Simulation summary

The In_Hf-Nb_Hf complex in monoclinic HfO2 (charge +1, spin 1/2, about C1 symmetry, nucleus: O with 3 Hf at 2.04 to 2.15 Å, 2.73 Å from the atom with the most spin) was studied in hybrid DFT (HSE06), where its integrated p spin density inside the atomic PAW sphere equals 0.052 electrons.
Within hybrid DFT (HSE06), the Cl_O-Y_Zr complex in monoclinic ZrO2 (charge +1, spin 1/2, on the O site with 3 Zr at a mean 2.09 Å, about C1 symmetry, nucleus: O with 4 Zr at 2.17 to 2.28 Å, 2.82 Å from the atom with the most spin) (remark: this charge is never the stable one) is found to have an integrated p spin density inside the atomic PAW sphere of 0.019 electrons.
The Mg_Al-Zn_Al complex in α-Al2O3 (charge +1, spin 3/2, about C1 symmetry, nucleus: O with 3 Al at 1.88 to 2.05 Å, 6.18 Å from the atom with the most spin) was studied in hybrid DFT (HSE06), where its integrated p spin density inside the atomic PAW sphere equals 0.557 electrons.
Within hybrid DFT (HSE06), the Li_Ga-S_O complex in beta-Ga2O3 [C2/m] (charge -1, spin 1/2, on the Ga site with 4 O at a mean 1.84 Å and the O site with 3 Ga at a mean 1.91 Å, about Cs symmetry, nucleus: O with 3 Ga at 1.83 to 1.95 Å, 2.96 Å from the atom with the most spin, mean of 2 alike) (remark: this charge is never the stable one) is found to have an integrated p spin density inside the atomic PAW sphere of 0.018 electrons.
Within hybrid DFT (HSE06), the Ge_Si-S_O complex in low quartz (SiO2) (charge -1, spin 1/2, about C1 symmetry, nucleus: O with 1 Si at 1.59 Å and 1 Ge at 1.84 Å, 1.84 Å from the atom with the most spin) (remark: a lower, rearranged state exists) is found to have an integrated p spin density inside the atomic PAW sphere of 0.115 electrons.
Within hybrid DFT (HSE06), the Ca_Ga-Si_Ga complex in wurtzite GaN (charge +1, spin 1/2, about C1 symmetry, nucleus: N with 4 Ga at 1.93 to 1.96 Å, 2.89 Å from the atom with the most spin) is found to have an integrated p spin density inside the atomic PAW sphere of 0.045 electrons.
Pt_Al in 2H-AlN (charge 0, spin 3/2, about C3v symmetry, nucleus: N with 3 Al at 1.87 Å and 1 Pt at 2.10 Å, 2.1 Å from the atom with the most spin) was studied in hybrid DFT (HSE06), where its integrated p spin density inside the atomic PAW sphere equals 0.163 electrons.